Computed values

* Ni₆ZnGa₈ in R3̄, rhombohedral, (101̄1) slab, 11.1-Å-thick slab: MACE-MPA-0 (machine-learned potential) surface formation energy 1.36 J/m²
* Sc₂Ge₂Se₅ in Cm, monoclinic, (010) slab, 10.9-Å-thick slab: DFT-LDA (remark: doubtful: it includes the strain energy of another functional's geometry) surface formation energy 0.41 J/m²
* TaW₄Mo₄ in I4/mmm, tetragonal, (100) slab, 4.7-Å-thick slab: DFT (PBEsol) surface formation energy 4.08 J/m²
* MgSc2Mn in P4/mmm, (110) surface, 6.7 Å film: MACE-MPA-0 (machine-learned potential) surface formation energy 1.09 J/m²
* TiCrAs in P-62m, (10-10) surface, 17.0 Å film: DFT (PBEsol) surface formation energy 2.32 J/m²
* Sc₄Pt₂AgZn in R3̄m, rhombohedral, (112̄0) slab, 9.3-Å-thick slab: DFT (PBEsol) surface formation energy 1.32 J/m²
* hexagonal cobalt(II) sulfide, (101̄0) slab, 5.7-Å-thick slab: r2SCAN meta-GGA surface formation energy 0.62 J/m²
* MgLaCu₂Ga₂ in P3̄m1, trigonal, (101̄0) slab, 11.0-Å-thick slab: r2SCAN+SOC (remark: doubtful: it includes the strain energy of another functional's geometry) surface formation energy 1.44 J/m²
* Rh₃BSn in I4/mcm, tetragonal, (100) slab, 11.4-Å-thick slab: HSE06 hybrid DFT (remark: doubtful: it includes the strain energy of another functional's geometry) surface formation energy 1.67 J/m²
* HfZr4Ag in P4/mmm, (110) surface, 4.4 Å film: DFT (PBEsol) surface formation energy 1.57 J/m²
* HfRuFeGa in F4̄3m, cubic, (110) slab, 8.6-Å-thick slab: HSE06 hybrid DFT (remark: doubtful: it includes the strain energy of another functional's geometry) surface formation energy 1.16 J/m²
* MgAg₈In₂ in C2/m, monoclinic, (100) slab, 21.5-Å-thick slab: vdW-DF-C09 (remark: doubtful: it includes the strain energy of another functional's geometry) surface formation energy 1.20 J/m²
* BaIn₂Te₄ in P4/nbm, tetragonal, (101) slab, 13.6-Å-thick slab: DFT (PBEsol) surface formation energy 0.44 J/m²
* RbGdO2 in R-3m, (11-20) surface, 7.0 Å film: r2SCAN meta-GGA surface formation energy 0.96 J/m²
* AuCu₂ in I4₁/amd, tetragonal, (001) slab, 23.0-Å-thick slab: HISS (remark: doubtful: it includes the strain energy of another functional's geometry) surface formation energy 1.16 J/m²
* Na₂InGaSe₄ in I4̄, tetragonal, (100) slab, 10.1-Å-thick slab: PET-OMat-S (machine-learned potential) surface formation energy 0.36 J/m²
* Cs₂IrOCl₅ in Cmcm, orthorhombic, (001) slab, 4.3-Å-thick slab: DFT-LDA (remark: doubtful: it includes the strain energy of another functional's geometry) surface formation energy 0.19 J/m²
* VSnO₂ in R3̄m, rhombohedral, (112̄0) slab, 9.1-Å-thick slab: CHGNet 0.3.0 (machine-learned potential) surface formation energy 0.55 J/m²
* ScHf₂N₃ in P3̄m1, trigonal, (101̄0) slab, 11.0-Å-thick slab: HSE06 hybrid DFT (remark: doubtful: it includes the strain energy of another functional's geometry) surface formation energy 3.04 J/m²
* La₄Y₄Sc in I4/mmm, tetragonal, (100) slab, 10.6-Å-thick slab: PET-MAD-S 1.6 (machine-learned potential) surface formation energy 1.04 J/m²
* Co2Pt4CuAl in Cm, (010) surface, 5.4 Å film: HSE06 hybrid DFT (remark: doubtful: it includes the strain energy of another functional's geometry) surface formation energy 1.79 J/m²
* KScSe₂ in R3m, rhombohedral, (112̄0) slab, 5.9-Å-thick slab: HSE06 hybrid DFT surface formation energy 0.57 J/m²
* La₂Ni₃Ge in P6̄m2, hexagonal, (112̄0) slab, 6.1-Å-thick slab: r2SCAN meta-GGA surface formation energy 1.40 J/m²
* CaAg2In in Fm-3m, (110) surface, 9.8 Å film: r2SCAN meta-GGA surface formation energy 0.71 J/m²